First-principles data

Cs4Na2TlP3 in Fmm2 by r²SCAN → calculated band gap 1.0 eV
Mg2HgF6 (magnesium mercury fluoride) in C2/m by HSE06 → calculated least direct gap 4.68 eV, density 4.99 g/cm³
Cs2AgSb (cesium silver antimonide) in Cmcm by r²SCAN → volume 43 Å³ per atom
Cr2NbWO8 (chromium niobium tungsten oxide) in Cmmm by HSE06 → calculated band gap 0.0 eV
CeSn4As5 (cerium tin arsenide) in R-3m by r²SCAN → energy of formation -0.3 eV per atom
phosphorus(V) fluoride in P6_3/mmc by r²SCAN+D4 → energy of formation -2.8 eV per atom
KLiBeTe2 (potassium lithium beryllium telluride) in I-4m2 by r²SCAN+rVV10 → net moment 0.0 μB per atom
Na2Ta2CSb2 in I4/mmm by r²SCAN → density 7.39 g/cm³, energy above competing phases 231 meV/atom, cohesive energy 4.73 eV/atom, states at Fermi level 0.45 per eV per atom